At the r²SCAN level, Ge substituting for As (site 1 of 2) in Ga2NAs (P3m1) (25% Ge) shows a theoretical energy of the lowest unoccupied state relative to the highest occupied state of 0.000 eV.
According to r2SCAN+D3(BJ), Br substituting for S (site 2 of 3) in HfSnS₃Se (P3m1) (1/12 substitution) has a unit-cell parameter a of 3.671 Å, a c of 12.03 Å, an avg. dopant–NN distance (3 neighbors) of 2.775 Å and a volume change per atom of 0.614 %.
At the GGA-PBEsol level, Rb₂SiBrI₅ (I4mm) shows a mean atomic volume of 37.7 Å³ per atom.
At the GGA-PBEsol level, the neutral Li vacancy in Li₂MgMn₃O₈ (R3̄m) (28-atom simulation cell) shows a net spin magnetic moment per cell of 17 Bohr magnetons and a largest atomic spin magnetic moment of 2.738 Bohr magnetons.
According to GGA-PBE, W substituting for Zr in Zr3O (P6322) (1 in 18) has a density of states within about 0.4 eV of the Fermi energy of 0.650 states/eV per atom.
According to GGA-PBEsol, BaSr3 (Fm-3m) has an E_form of 0.00 eV/atom.
At the GGA-PBE level, rock-salt HfN (Fm3̄m) shows a density of states within about 0.2 eV of the Fermi energy of 0.297 states/eV per atom and a mean magnitude of the group velocity on the Fermi surface of 11.13 10⁵ m/s.
At the GGA-PBEsol level, ZrNb₃C₄ (R3̄m) shows a density of states within about 0.4 eV of the Fermi energy of 0.327 states/eV per atom.
According to GGA-PBE, Cd substituting for Li in Li₂CuP (P6₃/mmc) (1/16 substitution) has a density of states within about 0.4 eV of the Fermi energy of 0.097 states/eV per atom.
At the GGA-PBE level, YB₆ (Pm3̄m) shows a density of states within about 0.2 eV of the Fermi energy of 0.122 states/eV per atom.
According to GGA-PBEsol, CdZnSSe (P3m1) has a unit-cell parameter a of 4.018 Å and a c of 20.20 Å.
According to PET-OMat-S (machine-learned potential), Na3LiBr3Cl (R3m) has a B0 of 16 GPa.
At the rVV10 level, MgSn₅O₆ (Pmm2) shows a min. optical phonon freq. at Γ (imag. as negative) of 48.37 1/cm.
According to GGA-PBE, P substituting for O in RbLaO2 (R-3m) (1 in 14) (remark: doubtful) has a largest atomic spin magnetic moment of 0.315 Bohr magnetons.
At the MACE-MPA-0 (machine-learned potential) level, O substituting for N (site 2 of 4) in Zr8CN7 (P-1) (1 in 14) shows a substitutional energy of -1.67 eV.
At the HSE03 level, Li₂GaAlGe₂ (R3m) shows a theoretical largest energy gap near the Fermi level of 0.373 eV and a theoretical energy of the lowest unoccupied state relative to the highest occupied state of 0.373 eV.